| Compound | Symmetry | Theory | Average volume per atom [Å3/atom] |
|---|---|---|---|
| Si4Ta3Ti2 | P2_1/c | r²SCAN | 15.6 |
| IrInO4 | P2/c | PBEsol | 11.7 |
| CoFe6Pt | P4/mmm | EAM (force field) | 11.5 |
| AgInO8S2 | C2/m | HSE06 | 14.4 |